First-principles data

orthorhombic PtGe$_2$(110) on a tetragonal LaCuOS(001) substrate | r2SCAN+rVV10 with HSE06 band edges (remark: this method failed a lab check: a barrier's change between two metals on one substrate) | electron Schottky barrier 2.21 eV | hole Schottky barrier 0.642 eV
ZrNCl monolayer/RuO$_2$(110) | r2SCAN+rVV10 with HSE06 band edges (remark: this method failed a lab check: a barrier's change between two contacts, against spectra) | electron Schottky barrier 0.873 eV | hole Schottky barrier 2.01 eV
cubic Ti$_3$AlC(100) on an orthorhombic PbZrO$_3$(001) substrate | r2SCAN+rVV10 with HSE06 band edges (remark: this method failed a lab check: a barrier's change between two metals on one substrate) | electron Schottky barrier 0.396 eV | hole Schottky barrier 3.14 eV
R-3m Bi4Se3(0001) on P-3m1 MgCl2(0001) | r2SCAN+rVV10 with HSE06 band edges (remark: this method failed a lab check: a barrier's change between two metals on one substrate) | electron Schottky barrier 2.08 eV | hole Schottky barrier 4.92 eV
PtS$_2$ monolayer/Mg(0001) | r2SCAN+rVV10 with HSE06 band edges (remark: the sheet didn't stay whole; this method failed a lab check: a barrier's change between two contacts, against spectra) | electron Schottky barrier 1.26 eV | hole Schottky barrier 1.39 eV
cubic Au(110) on an orthorhombic Sr$_2$Ta$_2$O$_7$(010) substrate | r2SCAN+rVV10 with HSE06 band edges (remark: this method failed a lab check: a barrier's change between two metals on one substrate) | electron Schottky barrier 1.26 eV | hole Schottky barrier 3.09 eV
Pmmn RuB2(001) on P21/c ZrO2(110) | r2SCAN+rVV10 with HSE06 band edges (remark: this method failed a lab check: a barrier's change between two metals on one substrate) | electron Schottky barrier 1.89 eV | hole Schottky barrier 3.32 eV
Au/GaAs(001) interface | r2SCAN with HSE06 band edges (remark: this method failed a lab check: a barrier's change between two contacts on one III–V crystal; this method failed a lab check: a barrier's change between two nitrides or other such compounds on Si or Ge) | electron Schottky barrier 0.756 eV | hole Schottky barrier 0.469 eV [experimental value: Au on GaAs: Schottky barrier for electrons = 0.9 eV ((100) face, n-type), Schottky barrier for holes = 0.5 eV (single crystal, (100) face, p-type, I-V)]
Au(111)/ZnO(10−10) interface | r2SCAN+rVV10 with HSE06 band edges | electron Schottky barrier 0.684 eV [experimental value: Au on ZnO: Schottky barrier for electrons = 0.65 eV (300 K)]
cubic Au(111) on a cubic ErNiSb(110) substrate | r2SCAN+rVV10 with HSE06 band edges (remark: this method failed a lab check: a barrier's change between two metals on one substrate; 4f levels left out) | electron Schottky barrier 0.214 eV | hole Schottky barrier 0.183 eV
cubic Ta(100) on a cubic BaTe(100) substrate | r2SCAN+rVV10 with HSE06 band edges (remark: this method failed a lab check: a barrier's change between two metals on one substrate) | electron Schottky barrier 0.116 eV | hole Schottky barrier 1.93 eV
P63/mmc Ti(0001) on Pbcn CaB2O4(101) | r2SCAN+rVV10 with HSE06 band edges (remark: this method failed a lab check: a barrier's change between two metals on one substrate) | electron Schottky barrier 1.90 eV | hole Schottky barrier 5.32 eV
Im-3m Ta(110) on F-43m GaAs(110) | r2SCAN+rVV10 with HSE06 band edges (remark: this method failed a lab check: a barrier's change between two metals on one substrate) | electron Schottky barrier 0.346 eV | hole Schottky barrier 0.960 eV [experimental value: Ta on GaAs: Schottky barrier for electrons = 0.85 eV (300 K, n-type; average where reported values spread)]
cubic SrHg(110) on a cubic SrF$_2$(110) substrate | r2SCAN+rVV10 with HSE06 band edges (remark: this method failed a lab check: a barrier's change between two metals on one substrate) | electron Schottky barrier 1.12 eV | hole Schottky barrier 7.95 eV
hexagonal C(0001) on an orthorhombic Sr$_2$Si(001) substrate | r2SCAN+rVV10 with HSE06 band edges (remark: this method failed a lab check: a barrier's change between two metals on one substrate) | electron Schottky barrier 0.645 eV | hole Schottky barrier 0.147 eV
W/In$_2$AsP(001) interface | r2SCAN with HSE06 band edges (remark: this method failed a lab check: a barrier's change between two contacts on one III–V crystal; this method failed a lab check: a barrier's change between two nitrides or other such compounds on Si or Ge) | electron Schottky barrier -0.0469 eV | hole Schottky barrier 0.798 eV
a-Ge$_{0.7}$Zr$_{0.3}$O$_2$/4H-SiC insulator-semiconductor interface | r2SCAN with hybrid band edges (remark: a learned potential made the glass; this method failed a lab check: barrier for electrons) | CBO (Ge$_{0.7}$Zr$_{0.3}$O$_2$ relative to 4H-SiC) 0.520 eV
a-Nd$_{0.6}$Si$_{0.4}$O$_{1.7}$/4H-SiC insulator-semiconductor interface | r2SCAN with hybrid band edges (remark: a learned potential made the glass; this method failed a lab check: barrier for electrons; 4f levels left out) | CBO (Nd$_{0.6}$Si$_{0.4}$O$_{1.7}$ relative to 4H-SiC) 1.45 eV
Ir(001)/polar orthorhombic hafnia-structured ZrO$_2$(110) interface | r2SCAN+rVV10 with HSE06 band edges | electron Schottky barrier 2.62 eV
Sb(0001)/baddeleyite-structured ZrO$_2$(111) interface | r2SCAN+rVV10 with HSE06 band edges | electron Schottky barrier 1.67 eV
cubic Au(111) on a cubic FeSi(110) substrate, fit 4 | r2SCAN+rVV10 with HSE06 band edges (remark: this method failed a lab check: a barrier's change between two metals on one substrate) | electron Schottky barrier 0.792 eV | hole Schottky barrier 0.663 eV
cubic NiSi$_2$(111) on a cubic Sc$_2$O$_3$(110) substrate | r2SCAN+rVV10 with HSE06 band edges (remark: this method failed a lab check: a barrier's change between two metals on one substrate) | electron Schottky barrier 1.63 eV | hole Schottky barrier 4.05 eV
tetragonal FePt(001) on a cubic GaAs(110) substrate | r2SCAN+rVV10 with HSE06 band edges (remark: this method failed a lab check: a barrier's change between two metals on one substrate) | electron Schottky barrier 0.671 eV | hole Schottky barrier 0.635 eV
MoTe$_2$ monolayer/NiSi$_2$(111) | r2SCAN+rVV10 with HSE06 band edges (remark: this method failed a lab check: a barrier's change between two contacts, against spectra) | electron Schottky barrier 0.581 eV | hole Schottky barrier 0.795 eV